Calculated properties

crystal & case & functional & remark & equilibrium trap charge state with EF at Ev of a-In3GaZn2O8 [e] & q at EF = E_CBM of amorphous In3GaZn2O8 [e] \\
\hline
N_O with added H near the a-HfO2/a-In3GaZn2O8 interface & depth in a-In3GaZn2O8 = 0.5 Å, relative to interface 1 & hybrid DFT (HSE06) & one site in one model; shallow levels aren't counted; the passivant doesn't stay bonded at the defect; includes a wider rearrangement of the stack; a more oxidized form may be more stable & 6 & 0.00 \\